First-principles data

crystal	space group	method	enthalpy of formation [eV per atom]	experiment
tetragonal HfSiSe4	No. 141	DFT-PBEsol	-0.73	-
orthorhombic ditungsten nitride	No. 59	DFT-HSE06	-0.12	W2N (face centred cubic, Fm-3m): formation enthalpy = -71 kJ/mol